Simulation summary

DFT-r2SCAN predicts that the Al_Hf-S_O associate in monoclinic HfO₂ (net charge +3, oxygen site of coordination number 3, defect symmetry C1) has an average distance between the defect S atom and 2 neighboring O atoms of 1.584 Å and a net integrated spin magnetization of 0 μB.